{"compound": "rutile TiO2 supercell (8 formula units) with 1 B substituting for Ti and 1 F for O", "system": "lowest in energy of the arrangements tried, cell shape and volume relaxed, space group P1", "method": "HSE06 on r2SCAN+rVV10 geometries", "remark": "not checked against measurements", "calculated band-gap energy [eV]": 3.79}
{"compound": "bare Cu(111)", "system": "reaction Hf(NMe2)4 → C8H23HfN4* + H* (by C-H scission; Hf(NMe2)4 = tetrakis(dimethylamido)hafnium) at a full inhibitor layer of acetic acid (bound by AcOH → C2H3O2* + ½ H2; 6.7 per nm²), 1.48 nm² cell", "method": "r2SCAN+rVV10", "remark": "not checked against measurements; the inhibitors move aside, over an unknown barrier", "saddle-point energy relative to the isolated reactants [eV]": 0.48, "reaction barrier from the adsorbed state [eV]": 1.06, "reaction energy with the products still adsorbed, referenced to the separated reactants [eV]": -0.37}
{"compound": "gas-phase ion-pair formation e⁻ + Hf(EtCp)(NMe2)3 → Hf(NMe2)3⁺ + EtCp⁻ + e⁻", "method": "PBE0-D3(BJ)//ωB97X-D3(BJ)", "remark": "not checked against measurements", "thermochemical threshold at 0 K [eV]": 7.80}
{"compound": "a-InZnO (In:Zn = 1:1)", "system": "Zn atom (bonded to 4 O; 3.94 Å from the defect) at an O vacancy (charge +2; the missing O was bonded to 3 In and 1 Zn; nearest metals Zn at 2.1 Å, In at 2.2 Å, In at 2.5 Å, In at 2.7 Å and Zn at 3.4 Å)", "method": "DFT-r2SCAN", "remark": "not checked against measurements; a learned potential made the glass; without the cell's charged background, about 0.2 eV higher per unit of positive charge; with the core hole its sign may differ", "initial-state contribution to the Zn 1s binding energy shift from the average over Zn atoms in the defect-free film [eV]": -0.28, "defect-induced initial-state shift in the Zn 1s binding energy of the same atom [eV]": 0.23}
{"compound": "AsNiPd", "space_group": "P-62m", "system": "r2SCAN lattice parameters and atomic positions", "method": "PBEsol + Boltzmann transport with a constant mean free path", "remark": "the same calculation in r2SCAN missed its lab check", "single-band carrier concentration at 295 K from the absolute value of the mean RH [×10²² cm⁻³]": 10.9, "μH(295 K) per nm of mean free path [cm² V⁻¹ s⁻¹]": 0.455}
{"compound": "monolayer SnSe2 on a polar monolayer of α-In2Se3-type Ga2Se3", "system": "1×1 on 1×1 cells, the polar layer strained to fit, the polar layer's dipole away from SnSe2, which lies on its sixfold side", "method": "r2SCAN+rVV10", "remark": "not checked against measurements", "Ev relative to the top-surface vacuum level (maximum at k = 0.29 × ΓM from Γ) [eV]": -6.335, "share of the VBM partial charge density in layer 1 from the bottom [%]": 11, "share of the VBM partial charge density in layer 2 from the bottom [%]": 89, "conduction band edge at M with respect to the vacuum level above the slab [eV]": -5.222, "fraction of the CBM state localized on layer 1 from the bottom [%]": 10, "fraction of the CBM state localized on layer 2 from the bottom [%]": 90}
{"compound": "OSG (SiCOH) with one methyl group per Si atom (modeled as Si22C22O33H66)", "system": "reaction Si-O + H2O → Si-OH + H-O of one molecule with one Si-O bond, attack on Si bonded to 3 O and 1 C, cleaving one 1.62 Å bond to O that bridges 2 Si at 152°, site chosen for low TS energy", "method": "transition-state theory on r2SCAN+rVV10", "remark": "not checked against measurements; the glass is a bond-switching model; no tunnelling or back reaction", "log₁₀(k0/s⁻¹) at 900 °C, with the zero-point term absorbed into the prefactor k0": 12.5}
{"compound": "clean amorphous InGaZnO4 surface", "system": "O atom (bonded to Mo) of intact adsorbed MoO2Cl2, at a coverage of 0.86/nm²", "method": "r2SCAN ΔSCF on r2SCAN+rVV10 geometries", "remark": "not checked against measurements; one small patch, and a learned potential made the glass; partly dissociated, with a bond stretched by over 18%; at best metastable, as a reacted form is lower", "O 1s XPS shift due to initial-state effects, relative to Mo-bound O in MoO2Cl2 vapor [eV]": 0.38}